{"formula": "wurtzite GaN doped with 25% Sb on the cation sites", "case": "stress-free, one quasi-random Ga36Sb12N48 cell, single domain", "xc": "DFT-LDA", "remark": "not checked against measurements; the gap is narrow, which makes responses unsure", "piezoelectric constant e31 [C/m²]": 0.30, "piezoelectric constant e15 [C/m²]": -0.28, "piezoelectric constant e31,f of a clamped film [C/m²]": 0.43}
{"formula": "adatom of Mo on free-standing monolayer MoS2 (2H) under 2% biaxial compression", "xc": "r2SCAN+rVV10", "remark": "the same atoms are lower as another defect; not checked against measurements", "binding energy of the free neutral atom to the sheet (positive if bound) [eV]": 1.08}
{"formula": "gaseous TaMeCl3", "case": "name: trichloro(methyl)tantalum", "xc": "ωB97M-V//ωB97X-D3(BJ)", "remark": "not checked against measurements", "vertical ionization energy [eV]": 7.38, "adiabatic ionization energy [eV]": 6.89, "vertical electron affinity [eV]": 1.17}
{"formula": "amorphous SiO2 film surface with an areal OH density of 4.1/nm²", "case": "full inhibitor layer of pyridine (bound by pyridine → pyridine*), 1.45 nm² cell, 2.1 molecules per nm²", "xc": "transition-state theory on r2SCAN+rVV10", "remark": "this method missed its lab check on layers' densities and losses; one more molecule would fit; one patch of a glass that a learned potential made; the slab has a lower form; this layer may not form", "log10 of the rate constant of molecular desorption in s⁻¹ (150 °C)": 8.3, "log10 of the rate constant of molecular desorption in s⁻¹ (250 °C)": 9.9, "log10 of the rate constant of molecular desorption in s⁻¹ (350 °C)": 11.0, "log10 of the rate constant of molecular desorption in s⁻¹ (450 °C)": 11.8}
{"formula": "wurtzite-type AlN with magnesium substituted on 25% and molybdenum on 8.33% of the cation sites", "case": "stress-free, one quasi-random Al32Mg12Mo4N48 cell", "xc": "r2SCAN+rVV10", "effective coordination number of N": 3.7, "mean bond length of N [Å]": 1.914}
{"formula": "Ca/Hf co-substituted AlN in the layered hexagonal phase, kept flat, with cation-site fractions of 4.17% and 4.17%, respectively", "case": "stress-free, one quasi-random Al44Ca2Hf2N48 cell", "xc": "r2SCAN+rVV10", "mean Bader charge of Al [e]": 2.52, "mean Bader charge of Ca [e]": 1.38, "mean Bader charge of Hf [e]": 2.36, "mean Bader charge of N [e]": -2.47}
{"formula": "low-density amorphous InGaZnO4 (5.24 g/cm³)", "case": "H on metal at interstitial H (charge -1)", "xc": "HSE06 on r2SCAN geometries", "remark": "such values missed their lab check, which had only other elements; a learned potential made the glass; some sites aren't minima in HSE06; some sites include a lasting rearrangement of the glass; most sites probably have a lower form", "size of the quadrupole coupling C_Q of ²H (mean over the 4 sites where it's bonded to 2 In) [MHz]": 0.052, "size of the quadrupole coupling C_Q of ²H (mean over the 4 sites where it's bonded to 1 In and 1 Zn) [MHz]": 0.047, "size of the quadrupole coupling C_Q of ²H (mean over the 8 sites where it's bonded to 2 Zn) [MHz]": 0.066}
{"formula": "β-Si3N4(0001) with mixed OH/NH termination (6.0 and 6.0 groups per nm², respectively)", "case": "full inhibitor layer of (dimethylamino)trimethylsilane (bound by SiMe3(NMe2) + H* → SiC3H9* + C2H7N), 1.50 nm² cell, 2.0 molecules per nm²", "xc": "rev-vdW-DF2//r2SCAN+rVV10", "remark": "r2SCAN+rVV10 missed its lab check on layers' densities and losses; the slab has a lower form", "mean reaction energy per molecule [eV]": -0.97, "reaction energy of putting back the most weakly held molecule [eV]": -1.13}
{"formula": "gas-phase reaction V(NHMe)4 → VH(NHMe)3 + HN=CH2", "xc": "r2SCAN-D4//PBE0-D3(BJ)", "remark": "not checked against measurements; the saddle lies below the separated products", "activation enthalpy at 298 K (one step) [kJ/mol]": 191.5}
{"formula": "the gas-phase reaction [Al(SiH3)3]2 → 2 Al(SiH3)3", "xc": "CCSD(T)//PBE0-D3(BJ)", "remark": "not checked against measurements", "dissociation enthalpy at 298 K [kJ/mol]": 103.2}
{"formula": "cubic Ir", "sg": "Fm-3m", "case": "vanadium replacing iridium at the intrinsic stacking fault on the (111) plane", "xc": "r2SCAN meta-GGA", "remark": "this method missed its lab check", "change in the fault energy per 1% of sites (estimated for a dilute random solution) [mJ/m²]": -22.9}
{"formula": "amorphous Ta2O5 film surface with an areal OH density of 4.7/nm²", "case": "bis(acetylacetonato)dioxomolybdenum adsorbed, 1.27 nm² cell", "xc": "r2SCAN+rVV10", "remark": "one patch of a glass that a learned potential made; the slab has a lower form", "change in the cell's dipole moment on adsorption (positive if its positive end points outward) [e Å]": 0.66, "zero-point correction to the adsorption energy [eV]": 0.08, "harmonic entropy of adsorption (250 °C, 1 bar) [J/(mol K)]": -263}
{"formula": "gas-phase dissociation c-C3F6O⁻ (rearranged) → C3F5O⁻ (SMILES FC(F)(F)[C]1OC1(F)F) + F", "case": "parent molecule: hexafluoropropylene oxide", "xc": "ωB97M-V//ωB97X-D3(BJ)", "remark": "not checked against measurements", "dissociation energy at 0 K [eV]": 4.18}
{"formula": "step in which adsorbed TiI4 and adsorbed AlI3 react to give adsorbed AlI4 and adsorbed TiI3 on Al-terminated Al3Ti(110)", "xc": "RPBE//rev-vdW-DF2", "remark": "the program warned about an electronic state; close to its periodic image, so may depend on the cell's size; only an estimate, as no saddle converged; further bonds break past the saddle", "activation barrier from the separately adsorbed reactants [eV]": 1.69}
{"formula": "GaN in the NaCl (B1) structure containing 16.7% magnesium and 16.7% titanium on the metal sites", "case": "stress-free, one quasi-random Ga32Mg8Ti8N48 cell", "xc": "DFT-LDA", "remark": "the same calculation in r2SCAN+rVV10 missed its lab check", "energy relative to the wurtzite phase [meV per formula unit]": 403.4}
{"formula": "amorphous MoO3 with 4.1 OH/nm² (model of the native oxide on Mo)", "case": "MoO2Cl2 adsorbed, 1.46 nm² cell", "xc": "transition-state theory on HSE06-D3(BJ)//r2SCAN+rVV10", "remark": "not checked against measurements; one patch of a glass that a learned potential made", "Arrhenius activation energy of molecular desorption (250 °C) [eV]": 0.71, "log10 of the rate constant of molecular desorption in s⁻¹ (150 °C)": 9.1, "log10 of the rate constant of molecular desorption in s⁻¹ (250 °C)": 10.8, "log10 of the rate constant of molecular desorption in s⁻¹ (350 °C)": 11.9, "log10 of the rate constant of molecular desorption in s⁻¹ (450 °C)": 12.6}
{"formula": "wurtzite Al0.67Sc0.33N with Ti on 8.33% of the cation sites and C on 8.33% of the anion sites", "case": "stress-free, one quasi-random Al28Sc16Ti4C4N44 cell", "xc": "DFT-LDA", "longitudinal sound speed along c at open circuit [km/s]": 8.12}
{"formula": "am-HfO2 with a surface OH concentration of 6.7 per nm²", "case": "S atom (bonded to 2 H, and to Hf of the surface) of intact adsorbed H2S, coverage 0.84 per nm²", "xc": "r2SCAN+rVV10", "remark": "one small patch, and a learned potential made the glass", "bond length S-H [Å]": 1.35, "bond length S-Hf (to the surface) [Å]": 3.04, "height above the adsorbate-free surface's top heavy atom [Å]": -1.1}
{"formula": "amorphous Al2O3 surface model (OH coverage = 7.2 nm⁻²)", "case": "band of the Al-O stretch of OH bonded to Al (the highest in wavenumber of 3 such; one mode per cell), 1.1 nm² cell", "xc": "rev-vdW-DF2", "remark": "such values missed their lab check in r2SCAN+rVV10; one small patch, and a learned potential made the glass", "harmonic wavenumber [cm-1]": 796}
{"formula": "reaction Ru(chd)(CO)* → Ru(chd)* + CO* on Ru(0001)", "case": "chd: 1,3-cyclohexadiene", "xc": "r2SCAN+rVV10//rev-vdW-DF2", "remark": "this method puts whole depositions too far uphill", "reaction energy (each species adsorbed separately) [eV]": 0.17}
{"formula": "(2×1) Si(001) with H termination everywhere else", "case": "gain peak (mostly the symmetric Si-H stretch of SiH3 bonded to Ge) in the infrared difference spectrum (after less before, reacting groups only, field normal to the surface, 20 cm-1 line width) of the step SiH3CH3(g) → SiH3* + CH3* (at neighbouring atoms of two dimers in one row (bare Ge and bare Ge)), 2.4 nm² cell", "xc": "r2SCAN+rVV10", "remark": "not checked against measurements; this method's intensities are noisy on Si and Ge, and weak ones by twofold or more; the product may have lower forms", "infrared intensity gained (per cell, as that of one line of the same height) [km/mol]": 29}
{"formula": "TiN(100) (clean surface)", "case": "reaction Ru(EtCp)(dmpd) → Ru(EtCp)* + dmpd* (Ru(EtCp)(dmpd) = (2,4-dimethylpentadienyl)(ethylcyclopentadienyl)ruthenium) at a full inhibitor layer of 3-hexyne (bound by hexyne → C6H9* + ½ H2; 2.8 per nm²), 1.78 nm² cell, gas at 10 Pa", "xc": "transition-state theory on rev-vdW-DF2//r2SCAN+rVV10", "remark": "not checked against measurements; from a constrained structure, not a true saddle; with estimated vibrations", "log10 of the rate constant of the reaction from the adsorbed state in s⁻¹ (250 °C)": -38.8}
{"formula": "isolated Mo adatom on Cu(100) with 25% Ge in the top layer", "xc": "r2SCAN+rVV10", "remark": "the added element's arrangement is assumed", "distance to the nearest Cu atom (at the easiest hop's saddle) [Å]": 2.51, "height above the clean surface's outermost atom (at the easiest hop's saddle) [Å]": 1.86, "Bader charge (at the easiest hop's saddle) [e]": 0.42, "magnitude of its Hirshfeld spin moment (at the easiest hop's saddle) [μB]": 4.30}
{"formula": "amorphous 3:1:1 indium-gallium-zinc oxide", "case": "19 non-hydroxyl O atoms (those within 4 Å of the defect) at an O vacancy holding two H (charge +2; as one H on metal and a hydroxyl; the missing O was bonded to 2 In and 2 Zn; nearest metals In at 2.0 Å, Zn at 2.2 Å, In at 2.4 Å, Zn at 2.7 Å and Zn at 3.1 Å)", "xc": "r2SCAN meta-GGA", "remark": "not checked against measurements; a learned potential made the glass; without the cell's charged background, about 0.2 eV higher per unit of positive charge", "mean initial-state O 1s binding-energy shift (relative to the same atoms without the defect) [eV]": 0.18}